Calculated properties

RbTaCl6 (C2/m, No. 12) by vdW-DF-C09 => mh* (harmonic average over directions) 1.508 m0